Nb$_{5}$Co$_{5}$RuPt (Imm2, no. 44) was studied in r2SCAN (remark: doubtful: the cell and its end members may not have kept one structure), where its E$_{mix}$ (ref. Nb$_{5}$Ru$_{6}$Pt and Nb$_{5}$Co$_{6}$Pt, both Immm) equals -92.64 meV atom⁻¹.
Sr2CaLaTe4 (P2/m) was studied in r2SCAN, where its ΔH$_{f}$ equals -1.93 eV/atom.
Within HSE06+D3(BJ), Ga$_{3}$SeS$_{2}$ (Cm, no. 8) is found to have a calculated E$_{g}$ (direct) of 2.249 eV and an orientationally averaged effective hole mass (harmonic average) of 0.421 m_0.
Bismuth at the scandium position (4-fold site) in Sc$_{5}$Co$_{2}$Te (Fmmm, no. 69) (1 in 20) was studied in r²SCAN+SOC (remark: doubtful: it includes the strain energy of another functional's geometry), where its ΔE$_{sub}$ equals -0.29 eV.
The (110) surface of Ga2SiSe (I-42d) (4.0 Å film) was studied in optPBE-vdW, where its calculated band gap E$_{g}$ equals 1.43 eV.
Neutral zirconium on the bismuth site in Zr$_{10}$In$_{3}$Bi$_{3}$ (P$\bar{6}$2m, no. 189) (32-atom cell, from the pure elements) was studied in PET-OMat-S (machine-learned potential), where its E$_{form}$ equals 1.30 eV.
A neutral Ni vacancy (next to 6 Fe and 6 Ni) in Fe3PtNi4 (R-3m) (32-atom cell, from the pure elements) was studied in r²SCAN+rVV10 (remark: doubtful: it includes the strain energy of another functional's geometry), where its E$_{form}$ equals 2.06 eV.
Within SG4, a (0 1 0)-oriented CuGa$_{2}$AsSe$_{2}$ surface (Cmc2$_{1}$, no. 36) (10.3 Å film) is found to have an ionization energy of 4.79 eV.
Cs$_{2}$RbMg$_{12}$As$_{9}$ (Cmmm, no. 65) was studied in HSE06, where its calculated band gap E$_{g}$ equals 1.81 eV.
Within r²SCAN+D4, a (10$\bar{1}$0)-oriented InGaO$_{2}$ surface (R$\bar{3}$m, no. 166) (5.2 Å film) is found to have a γ$_{surf}$ of 1.52 J/m².
Within PBEsol, La$_{2}$Pt$_{6}$Zn (P$\bar{3}$m1, no. 164) is found to have a ΔH$_{f}$ of -0.84 eV/atom.
Within HSE06, BaTa2As2O11 (R-3m) is found to have a length of lattice vector a of 5.451 Å and a lattice constant c of 29.17 Å.
a (11$\bar{2}$0)-oriented Nb$_{2}$CSb surface (R$\bar{3}$m, no. 166) (9.8 Å film) was studied in PET-MAD-S 1.6 (machine-learned potential), where its γ$_{surf}$ equals 1.89 J/m².
Within LDA, a sheet of CoTeI (Pmmn) (2 layers) is found to have a cleaving energy of 0.22 J/m².
A neutral nickel vacancy in PdNiCuIn$_{2}$ (P3m1, no. 156) (30-atom cell) was studied in r2SCAN, where its average outward displacement of the defect's nearest neighbors equals -0.028 Å and its maximum host-atom displacement equals 0.165 Å.
a (11$\bar{2}$0)-oriented MgAuP surface (P3m1, no. 156) (8.2 Å film) was studied in r2SCAN (remark: doubtful: it includes the strain energy of another functional's geometry), where its γ$_{surf}$ equals 0.68 J/m².
a (0 0 1)-oriented V$_{2}$Ru$_{2}$Ga surface (Cmcm, no. 63) (8.3 Å film) was studied in HSE06, where its calculated band gap E$_{g}$ equals 0.00 eV.
CoAlO4 (Cmmm) was studied in PBEsol, where its total magnetic moment per atom equals 0.31 Bohr magnetons per atom.
a (11$\bar{2}$0)-oriented Mg$_{3}$Y$_{4}$Bi surface (R$\bar{3}$m, no. 166) (13.3 Å film) was studied in HSE12s, where its calculated band gap E$_{g}$ equals 0.00 eV.
Within PBEsol, a neutral Al vacancy (next to 6 Al and 6 W) in TiWAlC (P-6m2) (32-atom cell) is found to have a DOS within ~0.4 eV of E$_{F}$ of 0.445 states/eV per atom.
Ir$_{2}$Rh (P4/mmm, no. 123) was studied in PBEsol, where its DOS within ~0.2 eV of E$_{F}$ equals 1.039 states/eV per atom.
Within HSE06, a (1 1 0)-oriented HfZrCoNi surface (Amm2, no. 38) (5.0 Å film) is found to have a DOS within ~0.2 eV of E$_{F}$ of 0.643 states/eV per atom.
a (1 0 0)-oriented TiAg$_{4}$ surface (I4/m, no. 87) (6.4 Å film) was studied in HSEsol, where its vacuum work function equals 4.35 eV.
Within HSE06, the (100) surface of InTaO4 (Cmmm) (13.5 Å film) is found to have an ionization energy of 8.04 eV.
La$_{3}$Y$_{5}$ScGa$_{6}$ (F222, no. 22) was studied in r2SCAN, where its calculated band gap E$_{g}$ equals 0.00 eV.
A (100) film of Hf4Se (about 8 Å thick, with Sn for the outermost Hf) was studied in HSE06, where its calculated band gap E$_{g}$ equals 0.00 eV.
Within PBEsol, a neutral oxygen vacancy (next to 2 Ir and 1 Ti) in TiIrO$_{4}$ (Pmn2$_{1}$, no. 31) (48-atom cell, from the pure elements) is found to have an E$_{form}$ of 3.48 eV.
GaAlAs2 (P3m1) was studied in PBEsol, where its calculated max. energy gap near E$_{F}$ equals 0.820 eV and its calculated highest occupied to lowest unoccupied eigenvalue gap equals 0.820 eV.
Within PBEsol, TaAl (P6$_{3}$/mmc, no. 194) is found to have a DOS within ~0.4 eV of E$_{F}$ of 0.520 states/eV per atom.
Within SCAN+rVV10, molybdenum at the vanadium position in Hf$_{2}$Nb$_{2}$VC$_{5}$ (R3m, no. 160) (1 in 4) is found to have a DOS within ~0.4 eV of E$_{F}$ of 0.295 states/eV per atom.
Within EAM (force field), a (1 1 0)-oriented Ta$_{4}$WMo surface (P4/mmm, no. 123) (4.5 Å film) is found to have a γ$_{surf}$ of 2.07 J/m².
Within r2SCAN, a (11$\bar{2}$0)-oriented HfTaNb surface (P3m1, no. 156) (11.7 Å film) is found to have a DOS within ~0.2 eV of E$_{F}$ of 1.323 states/eV per atom.